First-principles data

We ran PBEsol on Nb4B2SnAs (P-6m2, #187) and found that its formation energy per atom is -0.63 eV atom⁻¹.

When AlB4N5 (I-4, #82) is calculated with r2SCAN, the calculated band-gap energy is 4.51 eV.

We ran PBEsol on Ir3Co2Ti3 (P-62m, #189) (-2.4% uniaxial deformation along [0001]) and found that its DOS within ~0.2 eV of EF is 0.980 states/eV per atom, its total energy per atom referenced to zero strain is 6.407 meV/atom and its uniaxial stress σ (positive in tension) is -6.233 GPa.

When GaSc5N6 (Cm, #8) is calculated with PBEsol, the B0 is 152 GPa.

When AgLi3Br3I (Cm, #8) is calculated with PBEsol (remark: doubtful), the harmonic mean of the directional hole effective masses is 1.739 m0.

When InPtRhHf (I-4m2, #119) is calculated with PBEsol (remark: doubtful), the basal-plane Drude plasma energy ħω_p is 1.831 eV and the basal-plane ρλ is 62.92 10⁻¹⁶ Ω m².

When H4MgCdO4 (P1, #1) is calculated with mTASK (remark: doubtful), the harmonic mean of the directional hole effective masses is 1.536 m0.

We ran r2SCAN on Au2RbK3P2 (Pm, #6) and found that its mass per unit volume is 4.733 g/cm3, its average nearest-neighbor distance is 2.872 angstrom, its cell parameter a is 6.146 angstrom, its b is 6.257 angstrom, its c lattice constant is 6.258 angstrom and its β angle of the conventional unit cell is 106.2 deg.